{"formula": "reaction AlCpI* → Al(Cp)* + I* on Al/Sc-terminated Al3Sc(111)", "xc": "harmonic transition-state theory on RPBE//rev-vdW-DF2", "decadic logarithm of the forward rate coefficient in s⁻¹ at 200 °C": 11.0, "decadic logarithm of the forward rate coefficient in s⁻¹ at 300 °C": 11.2, "decadic logarithm of the forward rate coefficient in s⁻¹ at 400 °C": 11.3, "base-10 logarithm of the per-site reverse rate constant in s⁻¹ at 300 °C and unit coverages": 7.4}
{"formula": "dissociation step *Ir(CH3)F5 → *IrF5 + *CH3 on the (110) facet of IrAl terminated by both Al and Ir", "xc": "rev-vdW-DF2", "remark": "this method missed its lab check; only an estimate, as no saddle converged", "forward activation barrier from the adsorbed reactant [eV]": 1.11}
{"formula": "gas-phase unimolecular decomposition of the MoO(NH2)2 cation to Mo(NH2)2 + O⁺", "xc": "ωB97M-V//ωB97X-D3(BJ)", "remark": "not checked against measurements", "dissociation energy at 0 K [eV]": 13.18}
{"formula": "single-layer BN stacked on polar single-layer CuBiP2Se6", "case": "(√7×√7)R19° on (1×1), polar layer strained to fit, with BN on its Cu-free face and its dipole pointing away from that face", "xc": "HSE06 on r²SCAN+rVV10 geometries", "remark": "not checked against measurements", "theoretical bandgap energy [eV]": 2.19}